Computed values

crystal & symmetry & functional & result \\
\hline
O$_{16}$P$_4$Sb$_3$V & Pm & r2SCAN+U & mean Bader basin volume V$_{Bader}$ of V 9.4 Å3; mean Bader basin volume V$_{Bader}$ of Sb 17.5 Å3; mean Bader basin volume V$_{Bader}$ of P 2.8 Å3; mean Bader basin volume V$_{Bader}$ of O 15.5 Å3 \\
PtSb$_2$ & Pnnm & DFT (r2SCAN) & mean Bader basin volume V$_{Bader}$ of Pt 23.2 Å3; mean Bader basin volume V$_{Bader}$ of Sb 24.1 Å3 \\
CaF$_8$Li$_2$Mo & I$\bar{4}$ & r2SCAN+U & mean Bader basin volume V$_{Bader}$ of Li 3.2 Å3; mean Bader basin volume V$_{Bader}$ of Ca 10.8 Å3; mean Bader basin volume V$_{Bader}$ of Mo 10.0 Å3; mean Bader basin volume V$_{Bader}$ of F 13.2 Å3 \\
C$_{12}$H$_9$CoO$_4$ & C2/c & r2SCAN+rVV10 & mean Bader basin volume V$_{Bader}$ of Co 9.7 Å3; mean Bader basin volume V$_{Bader}$ of H 5.2 Å3; mean Bader basin volume V$_{Bader}$ of C 9.1 Å3; mean Bader basin volume V$_{Bader}$ of O 17.5 Å3 \\
B$_4$Co$_4$Gd & P4$_2$/nmc & DFT (r2SCAN) & mean Bader basin volume V$_{Bader}$ of Gd 13.9 Å3; mean Bader basin volume V$_{Bader}$ of Co 10.2 Å3; mean Bader basin volume V$_{Bader}$ of B 8.2 Å3 \\
SrLaSn & P63/mmc & DFT (r2SCAN) & mean Bader basin volume V$_{Bader}$ of Sr 22.8 Å3; mean Bader basin volume V$_{Bader}$ of La 29.1 Å3; mean Bader basin volume V$_{Bader}$ of Sn 49.2 Å3 \\
MoSc$_2$ & P4/nmm & DFT (r2SCAN) & mean Bader basin volume V$_{Bader}$ of Sc 18.7 Å3; mean Bader basin volume V$_{Bader}$ of Mo 24.1 Å3 \\
Te$_3$Y$_4$ & I$\bar{4}$3d & r2SCAN+rVV10 & mean Bader basin volume V$_{Bader}$ of Y 18.5 Å3; mean Bader basin volume V$_{Bader}$ of Te 37.9 Å3 \\